First-principles data

Task: estimate the r²SCAN result for hexagonal CaY3(11-20) surface (P-6m2) (5.4 Å thick film).
Answer: density of states within about 0.2 eV of the Fermi level 1.910 states/eV per atom

Task: estimate the r²SCAN result for a two-dimensional structure of monoclinic ZrSnS2Te2 (Pm) (1 monolayer) (remark: doubtful).
Answer: work function 5.57 eV